MACE-MPA-0 (machine-learned potential) run on SnSiO4(010) (space group #65), 9.8 Å film finished: surface energy per unit area = 1.19 J/m²
DFT (PBEsol) run on SrBi3(111) (space group #221), 8.6 Å film finished: surface energy per unit area = 0.45 J/m²